First-principles data

| Formula | Space group | experiment | Functional | Result |
|---|---|---|---|---|
| magnesium aluminium oxide spinel | Fd3̄m, cubic | density 3.55 g/cm³ (spinel), cohesive energy 6.101 eV per atom | DFT-r2SCAN | density 3.58 g cm⁻³; energy relative to competing phases -41 meV/atom; cohesive energy 6.15 eV per atom |
| Zr₅TiN₆ | P3̄m1, trigonal | - | DFT-r2SCAN | density 6.99 g cm⁻³; energy relative to competing phases 39 meV/atom; cohesive energy 7.06 eV per atom; DOS at EF 0.34 per eV per atom |
| KSrNi2H6 | Fm-3m | - | DFT-r2SCAN | density 4.27 g cm⁻³; energy relative to competing phases 63 meV/atom; cohesive energy 2.90 eV per atom; DOS at EF 0.24 per eV per atom |
| Pb₃SbTe₂ | I4/mmm, tetragonal | - | r2SCAN+rVV10 | density 8.34 g cm⁻³; cohesive energy 3.14 eV per atom; DOS at EF 0.355 per eV per atom |
| K₂Au | I4/mcm, tetragonal | - | DFT-r2SCAN | density 3.76 g cm⁻³; energy relative to competing phases 37 meV/atom; cohesive energy 1.91 eV per atom; DOS at EF 0.42 per eV per atom |
| Ru4Pd2Ag7Zn2Ge3 | P4/mmm | - | DFT-PBEsol | density 10.72 g cm⁻³; energy relative to competing phases 59 meV/atom; DOS at EF 0.36 per eV per atom |
| PO2 | R3m | P2O4 (phase not stated): density 2.54 g/cm³ (molecular formula P4O8) | DFT-r2SCAN | density 2.33 g cm⁻³; energy relative to competing phases 76 meV/atom; cohesive energy 4.92 eV per atom |
| AuAsTe | C2/c | - | r2SCAN+rVV10 | density 8.86 g cm⁻³; energy relative to competing phases 3 meV/atom; cohesive energy 3.15 eV per atom |
| Li₂CuSi | F4̄3m, cubic | - | DFT-r2SCAN | density 3.58 g cm⁻³; energy relative to competing phases -15 meV/atom; cohesive energy 3.21 eV per atom; DOS at EF 0.25 per eV per atom |
| TlSbO2 | C2/c | - | r2SCAN+rVV10 | density 7.47 g cm⁻³; energy relative to competing phases 10 meV/atom; cohesive energy 3.93 eV per atom |
| boron subphosphide (B₆P) | R3̄m, rhombohedral | density 2.597 g/cm³ (boron carbide type, 300 K, X-ray) | DFT-r2SCAN | density 2.61 g cm⁻³; energy relative to competing phases -188 meV/atom; cohesive energy 6.09 eV per atom |
| TlIn₄S₅Br | Pmn2₁, orthorhombic | - | r2SCAN+rVV10 | density 5.60 g cm⁻³; energy relative to competing phases -15 meV/atom; cohesive energy 3.51 eV per atom |